r²SCAN gives an In atom (bonded to 5 O and 1 H; to 6 O without the defect; 2.07 Å from the defect) at interstitial H (charge -1; as H on metal; nearest metals Zn at 1.7 Å, Zn at 1.8 Å, In at 2.1 Å, In at 3.1 Å and In at 3.3 Å) in a-InGaZnO (In:Ga:Zn = 2:1:1) (remark: not checked against measurements; a learned potential made the glass; usually not the lowest form at this charge; without the cell's charged background, about 0.2 eV higher per unit of positive charge; with the core hole its sign may differ) an initial-state ΔBE(In 1s) vs. the In mean in the defect-free film of 0.39 eV and an initial-state ΔBE(In 1s) vs. the same atom without the defect of 0.13 eV.